DFT results

Formula, Space group, System, Method, Remark, Result
SrCuInS₃, #63, -, HSE06 hybrid DFT, -, calculated min. direct gap 1.610 eV
Ru₂FeAl, #225, -1.6% biaxial strain in the (110) plane, HSE06 hybrid DFT, not the ground state, calculated electronic band gap 0.00 eV